Computed values

crystal  symmetry  case  functional  remark  mean atomic volume [Å^3/atom]
NiAgCu<sub>2</sub> intermetallic  P2/m  -  SevenNet-0 (machine-learned potential)  -  13.2
HfTiMo2O10  P-1  +2.4% uniaxial strain along [001]  HSE  -  16.2
La2RhIn4Pb2  I4/mmm  -  HSE  -  26.8
BaRuSbO<sub>6</sub>  P312  -  LDA  -  14.8
Pt<sub>3</sub>AgCu<sub>4</sub> intermetallic  P2/m  -  GGA-PBEsol  -  13.5
VAsSiO  Pmma  -  r²SCAN  doubtful  14.2
ordered Zr<sub>0.5</sub>Ti<sub>0.5</sub>Pd  P4/mmm  -0.5% isotropic strain within the (001) plane  MS-PBEl  -  16.9
SrAg<sub>2</sub>SeTe  P3m1  -3% isotropic strain within the (10-10) plane  r²SCAN  -  26.3
Zr2NiSi3  P63/mmc  -  HSE  -  14.6
ordered Ta<sub>0.5</sub>Nb<sub>0.5</sub>Pd<sub>3</sub>  P2<sub>1</sub>/m  at 8 GPa  GGA-PBEsol  -  14.5
magnesium scandium nitride (MgSc<sub>2</sub>N)  P6<sub>3</sub>/mmc  -1.5% isotropic strain within the (0001) plane  GGA-PBEsol  -  17.0
C<sub>2</sub>H<sub>12</sub>F<sub>6</sub>N<sub>6</sub>Ti  C2/m  +1.2% isotropic strain within the (001) plane  HSE06+D3  -  9.7